Task: estimate the PBEsol on HSE06 geometries result for an O vacancy with added H (charge +1; 0.8 Å into the amorphous In3GaZn2O8 from the interface; nearest its centre are H at 0.0 Å, Al at 1.7 Å and In at 2.0 Å) in a stack of amorphous Al2O3 on amorphous In3GaZn2O8 (remark: atoms' shifts narrowly missed their lab check; one small model of the interface).
Answer: defect-induced initial-state Al 2p core-level shift for one atom 1.7 Å from the defect center 0.67 eV, defect-induced initial-state In 3d core-level shift for one atom 2.0 Å from the defect center 0.56 eV, defect-induced initial-state O 1s binding-energy shift for one atom 2.7 Å from the defect center (lower-valued of 2 site types at that distance) 0.24 eV, initial-state ΔBE(O 1s) due to the defect (single atom, higher ΔBE of 2 site types 2.7 Å from defect center) 0.66 eV, defect-induced initial-state O 1s binding-energy shift for one atom 2.8 Å from the defect center (lower-valued of 2 site types at that distance) 0.17 eV and initial-state ΔBE(O 1s) due to the defect (single atom, higher ΔBE of 2 site types 2.8 Å from defect center) 0.35 eV

Q: What does r2SCAN meta-GGA give for an O atom (bonded to 2 In and 1 Ga; 3.37 Å from the defect) at an O vacancy (charge 0; the missing O was bonded to 1 In, 1 Ga and 2 Zn; nearest metals In at 1.7 Å, Zn at 1.9 Å, Zn at 2.2 Å, Ga at 2.6 Å and In at 3.6 Å) in non-crystalline In–Ga–Zn oxide with [In]:[Ga]:[Zn] = 3:2:1 (remark: not checked against measurements; a learned potential made the glass; includes a lasting rearrangement of the glass; with the core hole its sign may differ)?
A: The initial-state O 1s core-level binding energy shift relative to the O average in the defect-free film is 0.05 eV and the change in the atom's initial-state O 1s binding energy on introducing the defect is -0.29 eV.

Q: What does rev-vdW-DF2 give for the band of the bend of OH bonded to Si (mixed with the Si-O stretch of OH bonded to Si; motion of the slab's own bonds; the 2nd highest in wavenumber of 3 such; one mode per cell) at the reacting site before the step O-H* + (O)2Hf(C5H5)(NMe2)* → (O)3Hf(C5H5)* + HNMe2 (earlier: HfCp(NMe2)3 binds at O-H and loses NMe2 as HNMe2, then the grafted group loses NMe2 as HNMe2 to another O-H) on a-SiO2 with 4.1 surface OH sites per nm² (supercell cross-section 1.5 nm²) (remark: not checked against measurements; one small patch, and a learned potential made the glass)?
A: The absolute IR intensity A per cell (E-field perpendicular to the surface) is 2.6 km/mol.

Task: estimate the DFT (PBEsol) result for the band of the symmetric C-H stretch of CH3 bonded to N (2 modes per cell) at the reacting site after the step N-Hf(NH2)(NMe2)2* + NH3 → N-Hf(NH2)2(NMe2)* + HNMe2 (earlier: Hf(NMe2)4 binds at N-H and loses NMe2 as HNMe2, then NH3 replaces the grafted group's NMe2 with NH2, releasing HNMe2) on β-Si3N4(0001) with 6.0 NH2 and 6.0 NH per nm² (1.5 nm² cell) (remark: not checked against measurements; another conformer than in r2SCAN+rVV10; the product may have lower forms).
Answer: absolute IR intensity A per cell (E-field perpendicular to the surface) 35 km/mol

Task: estimate the r2SCAN meta-GGA result for SiC (space group F-43m) (in tension along [211], other stresses relaxed).
Answer: lowest vibrational frequency of a small supercell strained 15% in tension (rigid translations removed, imaginary shown as negative) 7.70 THz

Q: What does r2SCAN-D4//ωB97X-D3(BJ) give for the precursor complex in the gas-phase ligand metathesis of HfH3Cl with AlH3 giving HfH4 and AlH2Cl (singlet spin state) (remark: not checked against measurements)?
A: The ΔH_298 with respect to the isolated reactants is -191.0 kJ mol⁻¹.

Q: What does HSE06 ΔSCF on r2SCAN+rVV10 geometries give for a surface Hf atom (bonded to 5 O, and to Cl of the adsorbate; 1.7 Å below the adsorbate-free surface's top heavy atom) beside reacted SiMe3Cl (split into C3H9Si (on O) and Cl (on Hf)) on bare a-HfO2 (adsorbed at an areal density of 0.84/nm²) (remark: its lab check passed, but had no case like this; one small patch, and a learned potential made the glass; its calibration, in a metal, may not carry over; other products may be lower; less sure for a transition metal in a compound)?
A: The Hf 4f7/2 binding energy (referenced to the vacuum level of the adsorbate-free surface, calibrated to one measured line) is 22.03 eV.

Q: What does r2SCAN ΔSCF give for the O atom (of those within 4 Å) whose 1s level changes most at an O vacancy (charge +2) in non-crystalline In–Ga–Zn oxide with [In]:[Ga]:[Zn] = 5:1:6 (remark: not checked against measurements; a learned potential made the glass; some sites aren't minima in HSE06; some sites include a lasting rearrangement of the glass)?
A: The O 1s ΔBE spread (1σ over 28 sites) is 0.46 eV.

Q: What does r2SCAN+rVV10 give for the reaction NMe2* + H* → HNMe2 (ligand's removal by adsorbed hydrogen; following HNMe2 → NMe2* + H*) on clean W(110) (periodic surface cell, 1.13 nm²)?
A: The d(H–N) at the TS (bond formed) is 1.44 Å, the length of the shortest of 3 scissile H–W bonds in the TS geometry is 1.98 Å, the length of the longest of 3 scissile H–W bonds in the TS geometry is 2.61 Å, the transition-state interatomic distance of the N–W bond broken in the reaction, smaller of two values is 2.11 Å, the TS bond length of the longer of the two N–W bonds that are cleaved is 3.64 Å and the νi(TS), lower bound is 1342 1/cm.

Q: What does HSE06 hybrid DFT give for a Ni–Se defect pair (Ni_i–Se_Si) in c-Si (charge +1, spin 1/2, about Cs symmetry, nucleus: Si with 3 Si at 2.33 to 2.34 Å and 1 Se at 2.49 Å, with the most spin) (remark: probably depends on the cell's size)?
A: The spin density integrated over the atom's Voronoi cell is 0.131 electrons, the local s-channel spin population (PAW-sphere projection) is 0.004 electrons and the net p-electron spin within the atom's projector augmented-wave sphere is 0.047 electrons.

Task: estimate the HSE06 hybrid DFT result for Bi replacing Be (Bi_Be) in bromellite (BeO) (remark: spin-orbit coupling matters here, and is left out; an unsure finite-size correction; the host's gap may be too narrow).
Answer: ε(3-/5-) − Ev 9.03 eV and Ec − ε(3-/5-) 0.53 eV

Task: estimate the HSE06 hybrid DFT result for a Ti–Sr defect pair (Ti_Hf–Sr_Hf) in HfZrO4 (space group Pc) (polar orthorhombic phase, Hf and Zr in alternate (001) planes, charge -1, spin 1/2, about C1 symmetry, nucleus: Ti with 6 O at 1.77 to 2.22 Å, part of the defect, 3.87 Å from the atom with the most spin) (remark: transition-metal guests' couplings missed their lab check; this charge is never the stable one).
Answer: smallest-magnitude principal value of the ⁴⁷Ti hyperfine tensor 0.06 MHz, principal value of A(⁴⁷Ti) with the second-largest magnitude 0.07 MHz, principal value of A(⁴⁷Ti) with the largest magnitude -0.09 MHz and a_iso^core(⁴⁷Ti) -0.01 MHz

Task: estimate the HSE06 hybrid DFT result for interstitial F in amorphous In-Ga-Zn oxide (In:Ga:Zn = 1:3:6) (mean over 3 sites with 1 In + 2 Zn around the defect's anion) (remark: a learned potential made the glass; not checked against measurements; a lower hop is often missed; one hop doesn't show how mobile it is).
Answer: minimum migration barrier for a single F hop in the -1 charge state 0.58 eV

Q: What does r2SCAN meta-GGA give for a Hf–Ga defect pair (Hf_Al–Ga_Al) in wurtzite AlN (charge -1, atom: Ga with 3 N at 2.02 to 2.07 Å, part of the defect)?
A: The Ga Bader charge q (ground state) is 0.70 e.

Q: What does transition-state theory on rev-vdW-DF2 with r2SCAN+rVV10's prefactor give for a single Na adatom on TiN(111), with a full layer of NH in the places of the next N (remark: the same calculation in r2SCAN+rVV10 missed its lab check on barriers; an idealized termination)?
A: The Γ_hop per path in the easiest direction at 25 °C is 1.5e+08 s⁻¹, the Γ_hop per path in the easiest direction at 100 °C is 1.2e+09 s⁻¹, the Γ_hop per path in the easiest direction at 250 °C is 1.4e+10 s⁻¹ and the Γ_hop per path in the easiest direction at 400 °C is 5.3e+10 s⁻¹.

Q: What does PBEsol on r2SCAN geometries give for Cr hopping between interstitial positions in Ti2AlN (space group P6_3/mmc)?
A: The Cr magnetic moment at the saddle point is 1.99 Bohr magnetons.